Computed values

Hf3Au2N2 [No. 166] by DFT (r2SCAN) -> enthalpy of formation -1.2 eV atom⁻¹